## tetragonal barium iron gold nitride (Ba2FeAuN) (P4/mmm)
r2SCAN results
remark: without LO-TO splitting
highest-frequency Γ mode without LO–TO splitting: 543 cm-1